Computed values

| crystal | symmetry | case | functional | result |
|---|---|---|---|---|
| YSb(PO4)2 | I-4m2 | (100) surface | DFT (r2SCAN) | ionization energy 6.8 eV |
| 2H-barium cobaltate | - | - | DFT (r2SCAN) | bulk elastic modulus 101 GPa |
| SmPtGe | Pnma | - | linear response in PBEsol | electron-phonon coupling constant 0.559 |
| hexagonal rubidium hexafluorogermanate | No. 186 | - | r²SCAN+rVV10 | G 14 GPa; Young modulus 37 GPa |